Computed values

crystal & symmetry & system & functional & result \\
\hline
Cu2NiPt & I4/mmm, no. 139 & - & MACE-MPA-0 (machine-learned potential) & isotropic shear modulus μ (Hill approximation) 58.65 GPa; isotropic Young's modulus in the Voigt–Reuss–Hill (VRH) scheme 157.6 GPa; single-crystal elastic constant C11 208.8 GPa; single-crystal elastic constant C12 155.7 GPa; single-crystal elastic constant C13 144.3 GPa; single-crystal elastic constant C33 202.8 GPa \\
C2HfSi & P-4m2, no. 115 & - & PBE & isotropic shear modulus μ (Hill approximation) 43.16 GPa; isotropic Young's modulus in the Voigt–Reuss–Hill (VRH) scheme 119.2 GPa; single-crystal elastic constant C11 308.6 GPa; single-crystal elastic constant C12 60.20 GPa; single-crystal elastic constant C13 123.7 GPa; single-crystal elastic constant C33 272.3 GPa \\
orthorhombic thallium(I) iodide & - & - & PBEsol & isotropic shear modulus μ (Hill approximation) 8.10 GPa; isotropic Young's modulus in the Voigt–Reuss–Hill (VRH) scheme 21.14 GPa; Poisson's ratio ν_H in the Hill approximation 0.306; speed of sound (longitudinal, polycrystalline) 1.971 km/s; transverse elastic wave velocity in the polycrystal 1.042 km/s \\
rock-salt lanthanum phosphide & - & - & PBEsol & isotropic shear modulus μ (Hill approximation) 46.30 GPa; isotropic Young's modulus in the Voigt–Reuss–Hill (VRH) scheme 115.9 GPa; single-crystal elastic constant C11 180.4 GPa; single-crystal elastic constant C12 26.43 GPa; single-crystal elastic constant C44 32.52 GPa; Poisson's ratio ν_H in the Hill approximation 0.252 \\
MgSe2TeZn2 & P3m1, no. 156 & - & PET-OMAD-S (machine-learned potential) & isotropic shear modulus μ (Hill approximation) 19.02 GPa; isotropic Young's modulus in the Voigt–Reuss–Hill (VRH) scheme 50.75 GPa; single-crystal elastic constant C11 82.58 GPa; single-crystal elastic constant C12 37.26 GPa; single-crystal elastic constant C13 32.71 GPa; single-crystal elastic constant C33 87.50 GPa \\
LaPb3 & Pm-3m, no. 221 & at a pressure of 8 GPa & PET-OMAD-S (machine-learned potential) & isotropic shear modulus μ (Hill approximation) 12.96 GPa; isotropic Young's modulus in the Voigt–Reuss–Hill (VRH) scheme 36.97 GPa; single-crystal elastic constant C11 85.10 GPa; single-crystal elastic constant C12 83.18 GPa; single-crystal elastic constant C44 38.70 GPa; Poisson's ratio ν_H in the Hill approximation 0.426 \\
MoN2Ti & Imm2, no. 44 & under biaxial strain of -2.4% in the (001) plane & PBEsol & isotropic shear modulus μ (Hill approximation) 278.9 GPa; isotropic Young's modulus in the Voigt–Reuss–Hill (VRH) scheme 678.6 GPa; strain energy per atom 30.93 meV per atom; average in-plane normal stress (+ tensile, − compressive) -22.03 GPa; Poisson's ratio ν_H in the Hill approximation 0.217; speed of sound (longitudinal, polycrystalline) 9.992 km/s \\
rock-salt calcium sulphide & Fm-3m, no. 225 & at a pressure of 4 GPa & PBEsol & isotropic shear modulus μ (Hill approximation) 47.48 GPa; isotropic Young's modulus in the Voigt–Reuss–Hill (VRH) scheme 118.4 GPa; single-crystal elastic constant C11 179.7 GPa; single-crystal elastic constant C12 26.99 GPa; single-crystal elastic constant C44 34.21 GPa \\
InN2Sc & R-3m, no. 166 & - & MACE-MPA-0 (machine-learned potential) & isotropic shear modulus μ (Hill approximation) 93.87 GPa; isotropic Young's modulus in the Voigt–Reuss–Hill (VRH) scheme 235.1 GPa; single-crystal elastic constant C11 338.1 GPa; single-crystal elastic constant C12 111.2 GPa; single-crystal elastic constant C13 72.12 GPa; single-crystal elastic constant C33 257.2 GPa \\
Al4P3As & R3m & - & PET-OMAD-S (machine-learned potential) & isotropic shear modulus μ (Hill approximation) 41.08 GPa; isotropic Young's modulus in the Voigt–Reuss–Hill (VRH) scheme 105.0 GPa; single-crystal elastic constant C11 142.4 GPa; single-crystal elastic constant C12 52.13 GPa; single-crystal elastic constant C13 42.71 GPa; single-crystal elastic constant C33 151.1 GPa \\
Ge3Si & P-4m2 & +4.5% uniaxial strain along [001] & PBEsol & isotropic shear modulus μ (Hill approximation) 51.36 GPa; isotropic Young's modulus in the Voigt–Reuss–Hill (VRH) scheme 122.8 GPa; single-crystal elastic constant C11 151.7 GPa; single-crystal elastic constant C12 15.22 GPa; single-crystal elastic constant C13 35.90 GPa; single-crystal elastic constant C33 127.5 GPa \\
BiCa2 & I4/mmm, no. 139 & - & PET-OMAD-S (machine-learned potential) & isotropic shear modulus μ (Hill approximation) 23.74 GPa; isotropic Young's modulus in the Voigt–Reuss–Hill (VRH) scheme 57.16 GPa; single-crystal elastic constant C11 57.59 GPa; single-crystal elastic constant C12 15.88 GPa; single-crystal elastic constant C13 15.21 GPa; single-crystal elastic constant C33 85.75 GPa \\